{"compound": "SrZrAu2", "space_group": "P4/mmm", "method": "LDA", "calculated electronic band gap [eV]": 0.0}
{"compound": "YAuAgAl", "space_group": "F-43m", "method": "HSE06", "calculated electronic band gap [eV]": 0.0}
{"compound": "NbVAu8", "space_group": "Cmmm", "method": "SCAN+rVV10", "calculated electronic band gap [eV]": 0.0}
{"compound": "RbY2InS4", "space_group": "P-6m2", "system": "-1% biaxial strain in the (11-20) plane", "method": "HSE06", "calculated electronic band gap [eV]": 2.3}
{"compound": "TiNbMo2O6", "space_group": "R3", "method": "WC", "calculated electronic band gap [eV]": 0.0}
{"compound": "CsK2InCl6", "space_group": "R-3", "method": "HSE06", "calculated electronic band gap [eV]": 5.2}
{"compound": "GaCl2Br", "space_group": "C2/m", "system": "at 1.5 GPa", "method": "rVV10", "calculated electronic band gap [eV]": 3.1}
{"compound": "full-Heusler Co2FeAl", "system": "-3% biaxial strain in the (001) plane", "method": "r²SCAN", "calculated electronic band gap [eV]": 0.0}
{"compound": "LaLu3N2Se2F2", "space_group": "Cm", "method": "HSE06", "calculated electronic band gap [eV]": 2.5}
{"compound": "Ga6P2As3Sb", "space_group": "Pmm2", "system": "on the lattice of In6P2As3Sb", "method": "HSE06", "calculated electronic band gap [eV]": 0.0}
{"compound": "HgPb3Se4", "space_group": "P-43m", "method": "HSE06", "calculated electronic band gap [eV]": 0.2}
{"compound": "Zr3Ta6BC2", "space_group": "C2/m", "method": "HSE06", "calculated electronic band gap [eV]": 0.0}
{"compound": "TiSnS2Se2", "space_group": "Pm", "system": "at 2 GPa", "method": "HISS", "remark": "doubtful", "calculated electronic band gap [eV]": 0.2}
{"compound": "InGaSTe", "space_group": "Pm", "system": "-2% biaxial strain in the (001) plane", "method": "TASK", "calculated electronic band gap [eV]": 1.2}
{"compound": "CeIrSi3", "space_group": "I4mm", "system": "on the lattice of LuIrSi3", "method": "PBEsol", "calculated electronic band gap [eV]": 0.0, "measured": "unstrained CeIrSi3 (I4mm): band gap 0 eV (a metal, no gap)"}
{"compound": "CsSr2F5", "space_group": "I4/mmm", "method": "WC", "calculated electronic band gap [eV]": 5.8}